DFT results

[MACE-MPA-0 (machine-learned potential)] Sc8Se5S (space group Immm): bulk modulus K = 66 GPa
[r2SCAN+rVV10] BaTl2S2 (space group R-3m): unit-cell parameter a = 4.388 angstrom, c = 27.78 angstrom, density ρ = 6.563 g/cm³, mean nearest-neighbor separation = 3.012 angstrom, average distance d_avg from Ba to the 6 nearest atoms = 3.137 angstrom